First-principles data

We ran PBEsol on substitutional Os on the Ta site at the 1/2⟨111⟩ screw dislocation in Ta (tantalum) (Im-3m) (Burgers vector 1/2⟨111⟩, line along ⟨111⟩, one defect per 8.5 Å of line) and found that its distance from Os to its nearest atom (in the bulk) is 2.78 Å and its Löwdin charge of Os (in the bulk) is 0.25 e.